First-principles data

When Sr4BiNbO8 (#12) is calculated with SevenNet-l3i5 (machine-learned potential), the formation energy is -2.4 eV/atom.
When Y-114 (BaYCo4O7) (#36) is calculated with PBE+U, the formation energy is -2.1 eV/atom.
When rocksalt cadmium selenide is calculated with GGA-PBE, the formation energy is -0.5 eV/atom. Experiment gives CdSe (P63mc) a formation enthalpy of -136.4 kJ/mol, or -0.7068 eV/atom.
We ran GGA-PBEsol on Zr3NiSi4 (#6) and found that its formation energy is -0.7 eV/atom.